Calculated properties

- Cd3MgO6Zn2 [P3m1, no. 156]: r2SCAN (remark: doubtful: it includes the strain energy of another functional's geometry) ΔE_mix vs. P3m1 MgZn5O6 and P3m1 MgCd5O6 34.46 meV per atom